Cr$_{2}$Co (101) surface (#139), 9.4-Å-thick slab | GGA-PBEsol | electron work function: 4.6 eV
Zr$_{5}$Al$_{2}$Sb (#69) | r2SCAN meta-GGA | near-Fermi-level density of states (DOS, window half-width ≈ 0.4 eV): 1.049 states/eV per atom
A15 V$_{3}$Pd (#223), Sn dopant on a vanadium site, substituted fraction x = 1/24 | SCAN+rVV10 (remark: doubtful: it includes the strain energy of another functional's geometry) | ΔE$_{sub}$: 0.1 eV
CaB2S4 (Cccm) | r2SCAN meta-GGA | cell length a: 5.177 Å | b-axis length: 9.857 Å | unit cell dimension c: 9.886 Å
CoNiCu$_{6}$ (11$\bar{2}$0) surface (#156), 6.2-Å-thick slab | HSE06 hybrid DFT | near-Fermi-level density of states (DOS, window half-width ≈ 0.2 eV): 0.224 states/eV per atom | spin polarization around the Fermi energy: 0.21 % | largest local magnetic moment (spin contribution): 2.060 μB
Zr$_{3}$CuAl$_{3}$Si$_{2}$ (#157), Pb dopant on an Al site, substituted fraction x = 1/9 | r2SCAN meta-GGA | cell length a: 6.822 Å | unit cell dimension c: 3.795 Å | mean distance between the dopant and its 12 nearest neighbours: 2.936 Å | change in average atomic volume: 2.195 %
Cd$_{2}$HgS$_{2}$Te (#119) | SevenNet-l3i5 (machine-learned potential) | elastic stiffness coefficient c$_{44}$: 18.28 GPa | ν$_{H}$: 0.365 | polycrystalline longitudinal elastic wave velocity v$_{l}$: 3.272 km/s | polycrystalline transverse sound velocity: 1.509 km/s | Debye temperature (elastic): 163.6 K
CuPS (#62), C dopant on a P site, substituted fraction x = 1/8 | r2SCAN meta-GGA | ΔE$_{sub}$: 2.3 eV
Pb$_{3}$Sn$_{2}$S$_{3}$Se$_{2}$ (110) surface (#107), 5.9-Å-thick slab | r2SCAN meta-GGA | ionisation energy: 4.5 eV
ordered Sn$_{0.0625}$Si$_{0.4375}$Ge$_{0.5}$ (#111), neutral Si vacancy defect (site 2 of 4), 32-atom supercell, referenced to the pure elements | r2SCAN meta-GGA | formation energy: 2.8 eV
tetragonal Cu$_{2}$CdGeSe$_{4}$, P dopant on a Se site, substituted fraction x = 1/16 | MACE-MPA-0+D3(BJ) (machine-learned potential) | ΔE$_{sub}$: 0.7 eV
orthorhombic antiperovskite Ba$_{3}$SiO (001) surface, 14.8-Å-thick slab | PET-OMat-S (machine-learned potential) | surface energy: 0.3 J/m2
MgNi$_{2}$Ga (110) surface (#123), 8.3-Å-thick slab | MS-PBEl (remark: doubtful: it includes the strain energy of another functional's geometry) | surface energy: 1.2 J/m2
Ti$_{4}$SiN$_{2}$ (#63), C dopant on a N site, substituted fraction x = 1/12 | r2SCAN meta-GGA | ΔE$_{sub}$: 1.7 eV
TiTaNb (100) surface (#107), 8.2-Å-thick slab | GGA-PBEsol | surface energy: 2.3 J/m2
Al (10$\bar{1}$0) surface (#166), 10.7-Å-thick slab | vdW-DF-cx | electron work function: 4.0 eV [measured: Al (fcc, Fm-3m): work function = 4.08 eV]